Computed values

Within r²SCAN + SOC, free carriers (electrons) in AgPbPr (P63mc) (remark: The undoped crystal's own electrons and holes change the coefficient by 10 μV/K or more up to 10²¹ per cm³ at 300 K, up to 10²¹ at 600 K and up to 10²¹ at 900 K, and the second set's often at heavier doping and lower temperature too. Those values hang on the overlap, and on giving electrons and holes the same relaxation time. r2SCAN can close a real gap. In the DFT code and without spin-orbit coupling, HSE06 gives these bands no gap) is found to have a maximum S²σ/τ at room temperature of 4.7 ×10¹⁰ W/(m K² s), a maximum S²σ/τ at 600 K of 13 ×10¹⁰ W/(m K² s) and a maximum S²σ/τ at 900 K of 19 ×10¹⁰ W/(m K² s). Within r²SCAN + SOC, free carriers (electrons) in ordered PtSe0.5S0.5 (P-4m2) (remark: The undoped crystal's own electrons and holes change the coefficient by 10 μV/K or more up to 10¹⁹ per cm³ at 600 K and up to 10¹⁹ at 900 K, and the second set's often at heavier doping and lower temperature too. Those values hang on the gap, and on giving electrons and holes the same relaxation time. r2SCAN usually makes a gap too narrow. HSE06 gives these bands a gap of 1.38 eV) is found to have a 900 K Seebeck coefficient when doped to 1e+18 carriers per cubic centimeter of -21 μV/K, a 900 K Seebeck coefficient when doped to 1e+19 carriers per cubic centimeter of -149 μV/K, a 900 K Seebeck coefficient when doped to 1e+20 carriers per cubic centimeter of -251 μV/K and a 900 K Seebeck coefficient when doped to 1e+21 carriers per cubic centimeter of -116 μV/K.